Simulation summary

Hf at the Ge position (next to 6 S) in GeSSe [P-3m1] (1 in 8) was studied in r2SCAN+rVV10, where its near-Fermi-level density of states (DOS, window half-width ≈ 0.4 eV) equals 0.168 states/eV per atom.
Within PBEsol, the neutral H interstitial in TiB [Pnma] (32-atom cell) is found to have a near-Fermi-level density of states (DOS, window half-width ≈ 0.4 eV) of 0.494 states/eV per atom.
N at the C position (next to 6 Hf) in HfNbAlC [P-3m1] (1 in 8) was studied in r2SCAN+SOC, where its near-Fermi-level density of states (DOS, window half-width ≈ 0.4 eV) equals 0.322 states/eV per atom.
a (11-20)-oriented NiAs-type AuSn surface (6.5 Å film) was studied in LDA (VWN), where its near-Fermi-level density of states (DOS, window half-width ≈ 0.4 eV) equals 0.586 states/eV per atom.
Within PBE+SOC, a two-dimensional (2D) nanosheet of ordered Zr0.5Ti0.5Se2 (remark: doubtful: the average over energy may be far from the value at the Fermi level itself, and can even change the other way) is found to have a near-Fermi-level density of states (DOS, window half-width ≈ 0.4 eV) of 0.199 states/eV per atom.
Neutral Pb on the Hf site in Hf2ZrMoPb2 [C2/m] (36-atom cell) was studied in PW91, where its near-Fermi-level density of states (DOS, window half-width ≈ 0.4 eV) equals 0.625 states/eV per atom.
As at the Si position in Pt3PdSi2 [C222] (12.5% As) was studied in PBE, where its near-Fermi-level density of states (DOS, window half-width ≈ 0.4 eV) equals 0.319 states/eV per atom.
Within PBE, substitutional S in Se [Pbam] (1 in 32) (remark: doubtful) is found to have a near-Fermi-level density of states (DOS, window half-width ≈ 0.4 eV) of 0.436 states/eV per atom.
Ta3MoSe8 [P1] was studied in LDA (remark: doubtful), where its near-Fermi-level density of states (DOS, window half-width ≈ 0.4 eV) equals 0.574 states/eV per atom.
Within PBEsol, B at the C position (site 4 of 4) in Si3C2 [R3m] (25% B) is found to have a near-Fermi-level density of states (DOS, window half-width ≈ 0.4 eV) of 0.214 states/eV per atom.
Within revTPSS, Al5BN4P2 [P3m1] is found to have a near-Fermi-level density of states (DOS, window half-width ≈ 0.4 eV) of 0.115 states/eV per atom.
Within PBE, neutral Be on the Si site in Be2YNbSi2 [P-3m1] (under +2% of biaxial strain in the (0001) plane (on the ordered crystal's own axes), 24-atom cell) is found to have a near-Fermi-level density of states (DOS, window half-width ≈ 0.4 eV) of 0.319 states/eV per atom.
tetragonal BaFe2As2 was studied in vdW-DF-cx, where its near-Fermi-level density of states (DOS, window half-width ≈ 0.4 eV) equals 0.822 states/eV per atom.
Within PBEsol, the neutral H interstitial in bcc Fe (32-atom cell) is found to have a near-Fermi-level density of states (DOS, window half-width ≈ 0.4 eV) of 0.889 states/eV per atom, an electron spin polarization in an energy window around E_F of 32.53 % and a net spin magnetic moment per cell of 68.01 μB.
Within RPBE, a neutral W-site vacancy (site 2 of 2) in W2MoCrN4 [Cm] (24-atom cell) (remark: doubtful) is found to have a near-Fermi-level density of states (DOS, window half-width ≈ 0.4 eV) of 0.421 states/eV per atom, an electron spin polarization in an energy window around E_F of 8.41 %, a net spin magnetic moment per cell of 2.824 μB and a largest local magnetic moment (spin contribution) of 1.762 μB.
Within r2SCAN, neutral Zn on the Mg site in Mg2HgZnO4 [P4/mmm] (32-atom cell) is found to have a near-Fermi-level density of states (DOS, window half-width ≈ 0.4 eV) of 0.073 states/eV per atom.
Within PBE+D3(BJ), a neutral Nb-site vacancy (site 1 of 3) in NbSSe [P-6m2] (36-atom cell) is found to have a near-Fermi-level density of states (DOS, window half-width ≈ 0.4 eV) of 0.688 states/eV per atom.
Within PBE, a neutral C-site vacancy (site 1 of 4) in GeSi4C4Sn [Cm] (30-atom cell) is found to have a near-Fermi-level density of states (DOS, window half-width ≈ 0.4 eV) of 0.185 states/eV per atom.
C at the N position (next to 4 Hf and 2 Ti) in ordered Hf0.5Ti0.5N [P4/mmm] (1 in 16) was studied in PBE, where its near-Fermi-level density of states (DOS, window half-width ≈ 0.4 eV) equals 0.405 states/eV per atom.
Nb substituting for Zr in Hf2ZrBC2 [P3m1] (1 in 4) was studied in vdW-DF2, where its near-Fermi-level density of states (DOS, window half-width ≈ 0.4 eV) equals 0.250 states/eV per atom.
A neutral Hf vacancy in C15 HfV2 [Fd-3m] (24-atom cell) was studied in r2SCAN, where its near-Fermi-level density of states (DOS, window half-width ≈ 0.4 eV) equals 1.379 states/eV per atom.
Sb at the Se position (site 7 of 7) in Nb2W2SSe7 [Pm] (7.14% Sb) was studied in PBE+D3(BJ), where its near-Fermi-level density of states (DOS, window half-width ≈ 0.4 eV) equals 0.364 states/eV per atom.
PdTe2 [P-3m1] (under -1% of biaxial strain in the (0001) plane) was studied in RPBE, where its near-Fermi-level density of states (DOS, window half-width ≈ 0.4 eV) equals 0.475 states/eV per atom.
rock-salt TaC [Fm-3m] was studied in PW91 (remark: doubtful), where its near-Fermi-level density of states (DOS, window half-width ≈ 0.4 eV) equals 0.311 states/eV per atom.